DFT results

According to r2SCAN meta-GGA, cubic PtOsSc2 (space group Fm-3m, #225) has a N(EF) of 0.21 per eV per atom.